Computed values

At the PET-OMat-S (machine-learned potential) level, Ti6AuAs2 (P-62m) (remark: without LO-TO splitting) shows an ω_max(Γ) of 283 cm-1. At the PET-MAD-S 1.6 (machine-learned potential) level, Ra₂LaPO₆ (Fm-3m) (remark: without LO-TO splitting) shows an ω_max(Γ) of 700 cm-1.